DFT results

crystal; symmetry; system; method; remark; electron affinity χ [eV]
CaAgAsO4; I-4; (100) surface, 11.1 Å film; HSE06; -; 3.46
Na2TiO3(001) surface; C2/c, No. 15; slab thickness = 7.5 Å; PBEsol; -; 1.56
Ca2LaSbO6(001) surface; P21/c, No. 14; slab thickness = 8.2 Å; HSE06; doubtful: the cells may differ in a second way, such as a distortion that only some of them made, so their differences needn't come from the stated change; 1.15
Pb3CdS4(100) surface; Imm2, No. 44; slab thickness = 8.1 Å; HSE12+SOC; -; 3.23
scandium monoantimonide(11-20) surface; P63/mmc, No. 194; slab thickness = 4.1 Å; mBEEF; -; 5.07
InGaSSe; -; Pb_Ga in a sheet, site fraction 1/9; r²SCAN+rVV10; -; 5.10
YbAl2Ge2(0001) surface; P-3m1, No. 164; slab thickness = 6.7 Å; HSE12s+SOC; doubtful; 3.88
Li2TeI6; -; sheet; WC; -; 4.31
HfSi2C3(100) surface; Imm2, No. 44; slab thickness = 9.6 Å; HSE06; -; 3.04
SrYSe2F(100) surface; P4/nmm, No. 129; slab thickness = 8.1 Å; r²SCAN+D3(BJ)-ATM; -; 3.55
PbCd3S4(010) surface; Cm, No. 8; slab thickness = 6.3 Å; r2SCAN; -; 3.39
Sr3SSe2(11-20) surface; P-3m1, No. 164; slab thickness = 4.3 Å; r²SCAN+D3(BJ)-ATM; -; 1.78
MgBe2Te3(010) surface; Cc, No. 9; slab thickness = 18.9 Å; PBEsol; -; 3.43
ReSeTe; -; sheet; HSE12s+SOC; -; 3.74
B2PSb(11-20) surface; R3m, No. 160; slab thickness = 6.9 Å; vdW-DF-cx; -; 4.69
Al3BNP3(010) surface; Cm, No. 8; slab thickness = 5.2 Å; r²SCAN+D4; -; 4.91
Y2AuP2O; C2/m; (110) surface, 3.8 Å film; r2SCAN; -; 4.36
As2O3; -; sheet; BLYP; -; 1.98
MgCd4Te5(11-20) surface; R3m, No. 160; slab thickness = 4.6 Å; SG4; -; 3.20
CdHg2STe2(100) surface; Imm2, No. 44; slab thickness = 4.5 Å; SCAN+rVV10; -; 4.22
tungsten(IV) telluride; P-6m2, No. 187; sheet, 2L; GAM; -; 3.39
BaSbAsO6(11-20) surface; P312, No. 149; slab thickness = 10.3 Å; r2SCAN; -; 4.09
half-Heusler HfRhAs(110) surface; F-43m, No. 216; slab thickness = 8.5 Å; HSE06; -; 3.62
orthorhombic gadolinium(III) fluoride(100) surface; -; slab thickness = 9.8 Å; HSEsol; -; 1.37
iron trialuminide(001) surface; P42/mnm, No. 136; slab thickness = 15.7 Å; r2SCAN; -; 3.80
LiScSi2O6; C2/c; (001) surface, 10.1 Å film; r2SCAN; -; 2.84
CaAlAsO(11-20) surface; P63mc, No. 186; slab thickness = 9.7 Å; r2SCAN; -; 2.28
Mg2HgS3(010) surface; Fdd2, No. 43; slab thickness = 18.2 Å; LAK; -; 3.98
Cs2IrFCl5; I4mm; (100) surface, 7.1 Å film; HSE06; -; 5.36
PbSnSe2(100) surface; P4/nmm, No. 129; slab thickness = 4.4 Å; PBEsol; -; 3.48
CdHgZnS3(100) surface; P21, No. 4; slab thickness = 12.0 Å; LDA; -; 4.68
CdHg3Te4(11-20) surface; R3m, No. 160; slab thickness = 4.6 Å; HISS; -; 3.41